hexagonal O$_3$W (P6/mmm, no. 191), +1.5% shear strain between [11-20] and [1-100] | DFT-PBE | mean distance to the nearest neighbour: 1.917 Å | shortest distance from O to its first shell of neighbours: 1.910 Å | longest distance from O to its first shell of neighbours: 1.931 Å